Computed values

Within SCAN+rVV10, Pb3S2Se in #139 is found to have a mean atomic volume of 27.1 Å3/atom. Within r2SCAN+D3(BJ)-ATM, Zn2SnSiAs2P2 in P1 is found to have an E_f of -0.29 eV/atom. orthorhombic CaGeO3 perovskite (-0.5% uniaxial strain along [001]) was studied in GGA-PBEsol, where its static k value equals 19.1. As measured, CaGeO3 (perovskite, Pnma) has a static permittivity of 25 (approximate, decompressed high-pressure phase, infrared reflectivity). Co4Ni2Al3In3 in I4/mmm was studied in HSE06, where its net spin moment equals 0.47 μB per atom. Within r²SCAN, LiMgAgTe2 in #119 is found to have an electron band mass of 0.17 m_0. RbCdBiF6 in P312 was studied in r2SCAN0, where its computed energy gap equals 7.02 eV. Within r²SCAN, LiMoOsIn in F-43m is found to have a wavenumber of the lowest-lying optical phonon at the Brillouin zone centre (negative if imaginary) of 150.2 cm^-1. Within rVV10, Sc2B in P-3m1 (on the lattice of Sc2C) (remark: without LO-TO splitting) is found to have a highest phonon wavenumber at q = 0 (without LO–TO splitting) of 525 cm^-1.